DFT results

Compound & Space group & Case & Theory & Remark & Average Mg–C bond length over 4 bonds to the defect Mg [angstrom] & net integrated spin magnetization [μB] \\
\hline
4H-SiC & P63mc & Mg on Si's site next to Sc on Si's site, 4H polytype, charge -1, Cs symmetry & r2SCAN & the ground state's spin is unsure & 2.076 & 2 \\